| formula | space group | functional | mean Os–neighbor distance (12 nearest neighbors) [Å] | mean Co–neighbor distance (12 nearest neighbors) [Å] |
|---|---|---|---|---|
| Co2Os2Ga | Cm | DFT (PBEsol) | 2.598 | 2.587 |